{"compound": "Ti2NbSi6", "space_group": "C222", "system": "(001) surface, 19.7 Å film", "method": "hybrid DFT (HSE06)", "remark": "doubtful: it includes the strain energy of another functional's geometry", "surface energy [J/m2]": 2.24}
{"compound": "(10-10)-oriented Ir₂Ti₃Zn₃ surface", "space_group": "P-62m", "system": "6.0 Å film", "method": "rev-vdW-DF2", "remark": "doubtful: it includes the strain energy of another functional's geometry", "surface energy [J/m2]": 2.44}
{"compound": "(110)-oriented CrGaRuV surface", "space_group": "F-43m", "system": "8.4 Å film", "method": "rev-vdW-DF2", "remark": "doubtful: it includes the strain energy of another functional's geometry", "surface energy [J/m2]": 2.30}
{"compound": "(010)-oriented Mn₂Se₄Ti surface", "space_group": "Cm", "system": "5.2 Å film", "method": "PET-OMat-S (machine-learned potential)", "surface energy [J/m2]": 0.43}
{"compound": "YbAuSb", "space_group": "P63mc", "system": "(10-10) surface, 16.1 Å film", "method": "DFT (r2SCAN)", "surface energy [J/m2]": 0.92}
{"compound": "(001)-oriented Au₅Cu₆Pt surface", "space_group": "Immm", "system": "11.8 Å film", "method": "r²SCAN+SOC", "remark": "doubtful: it includes the strain energy of another functional's geometry", "surface energy [J/m2]": 1.40}
{"compound": "(010)-oriented PbSe₆Sn₅ surface", "space_group": "C2/m", "system": "12.7 Å film", "method": "DFT-PBEsol", "surface energy [J/m2]": 0.36}
{"compound": "(010)-oriented S₆Sc₅ surface", "space_group": "C2/m", "system": "10.9 Å film", "method": "DFT (r2SCAN)", "surface energy [J/m2]": 1.56}
{"compound": "(110)-oriented HfInScZn surface", "space_group": "P4mm", "system": "4.5 Å film", "method": "optB88-vdW", "remark": "doubtful: it includes the strain energy of another functional's geometry", "surface energy [J/m2]": 1.51}
{"compound": "Pu (plutonium)", "space_group": "Fddd", "system": "(110)-oriented surface, 10.3 Å film", "method": "hybrid DFT (HSE06)", "remark": "doubtful: it includes the strain energy of another functional's geometry", "surface energy [J/m2]": 1.53}
{"compound": "Ti4FeNi", "space_group": "P4/mmm", "system": "(101) surface, 11.3 Å film", "method": "hybrid DFT (HSE06)", "remark": "doubtful: it includes the strain energy of another functional's geometry", "surface energy [J/m2]": 2.60}
{"compound": "(110)-oriented CrTa₃W₄ surface", "space_group": "P4/mmm", "system": "11.1 Å film", "method": "PET-OMat-S (machine-learned potential)", "surface energy [J/m2]": 2.76}
{"compound": "Sn5BiSe6", "space_group": "C2/m", "system": "(010) surface, 12.4 Å film", "method": "DFT (LDA)", "remark": "doubtful: it includes the strain energy of another functional's geometry", "surface energy [J/m2]": 0.44}
{"compound": "(111)-oriented Mg₆NSi₂ surface", "space_group": "Fm-3m", "system": "14.6 Å film", "method": "BEEF-vdW", "surface energy [J/m2]": 0.81}
{"compound": "MgCuP", "space_group": "F-43m", "system": "(110) surface, 10.2 Å film", "method": "N12-SX", "remark": "doubtful: it includes the strain energy of another functional's geometry", "surface energy [J/m2]": 0.82}
{"compound": "(11-20)-oriented LaLi₂NaP₂ surface", "space_group": "P-3m1", "system": "4.3 Å film", "method": "MS0", "remark": "doubtful: it includes the strain energy of another functional's geometry", "surface energy [J/m2]": 0.71}